DFT results

Within TASK, monoclinic B4N3P in #6 is found to have a mean electron effective mass of 0.41 electron masses.
tetragonal NbRuZn2 in #123 was studied in GGA-PBEsol, where its density of states within about 0.2 eV of the Fermi level equals 0.677 states/eV per atom, its mean Fermi velocity equals 4.938 10⁵ m/s, its elastic constant C11 equals 224.0 GPa, its elastic constant C12 equals 229.9 GPa, its elastic constant C13 equals 126.7 GPa and its elastic constant C33 equals 238.1 GPa.
Within HSE, BaAg2SiTe2SSe in Cm (remark: doubtful: it includes the strain energy of another functional's geometry) is found to have an energy of mixing from BaAg2SiS3Se and BaAg2SiTe3Se in the Cm structure of 13.15 meV/atom.
Within r²SCAN, Hf2ScCu3Al6 in C2/m is found to have a density of states within about 0.4 eV of the Fermi level of 0.373 states/eV per atom, a highest zone-centre vibration of the computed cell of 392.8 cm⁻¹ and an energy of mixing from HfCuAl2 and ScCuAl2 in the P4/mmm structure of -3.013 meV/atom.
Within PET-MAD-S 1.6 (machine-learned potential), tetragonal SrMg2Al2 in #139 is found to have a volume of 26 Å³ per atom.
Within r²SCAN, trigonal PbRuTeO6 in #149 is found to have a net magnetic moment of 0.2 μB per atom.
Within HISS, rhombohedral Lu2PbI2 in #166 is found to have a calculated smallest direct gap of 1.323 eV.
Within GGA-PBEsol, Mg2Sc2Cu in I4/mmm (remark: without LO-TO splitting) is found to have a highest zone-center phonon frequency of 258 cm⁻¹.